Computed values

The (11-20) surface plane of rhombohedral HfTaSi2 (space group R-3m) (7.3 Å film) was studied in PBEsol, where its surface energy equals 2.04 J/m². Within PBE, the (001) surface plane of monoclinic Co3Cu2 (space group C2/m) (11.8 Å film) (remark: doubtful: it includes the strain energy of another functional's geometry) is found to have a surface energy of 2.35 J/m². Within PBE, the (010) surface plane of orthorhombic HfNbO4 (space group Pmmn) (5.4 Å film) is found to have a surface energy of 1.20 J/m². Within PBE, the (010) surface plane of orthorhombic W3Ge2Si4 (space group Fmm2) (13.9 Å film) is found to have a surface energy of 1.89 J/m². The (110) surface plane of body-centered cubic tantalum metal (9.4 Å film) was studied in LDA (remark: doubtful: it includes the strain energy of another functional's geometry), where its surface energy equals 2.60 J/m². When Ta (Im-3m) is measured, the mean surface energy is 2.5 J/m² (at the melting point). Within PBE+D3(BJ), the (001) surface of CsGaS2-mC16 (space group C2/c) (16.6 Å film) (remark: doubtful: it includes the strain energy of another functional's geometry) is found to have a surface energy of 0.48 J/m². Within SevenNet-l3i5+D3(BJ) (machine-learned potential), the (0001) surface plane of A-lanthanum(III) oxide (6.2 Å film) is found to have a surface energy of 0.92 J/m². The (110) surface plane of tetragonal Pb3Se2Te (space group I4/mmm) (9.3 Å film) was studied in PBE (remark: doubtful: it includes the strain energy of another functional's geometry), where its surface energy equals 0.13 J/m². Within PBE, the (0001) surface of corundum-type Ti2O3 (space group R-3c) (9.3 Å film) (remark: doubtful: it includes the strain energy of another functional's geometry) is found to have a surface energy of 1.59 J/m². Within r2SCAN, the (111) surface plane of face-centered cubic tin (8.4 Å film) is found to have a surface energy of 0.27 J/m². In experiments on Sn (I41/amd), the mean surface energy is 0.68 J/m² (at the melting point). The (110) surface plane of orthorhombic Fe2CoNi (space group Pmmm) (6.2 Å film) was studied in PBEsol (remark: doubtful: it includes the strain energy of another functional's geometry), where its surface energy equals 2.75 J/m². The (100) surface plane of tetragonal YPt2Ga2 (space group I4/mmm) (6.2 Å film) was studied in PBE, where its surface energy equals 1.34 J/m².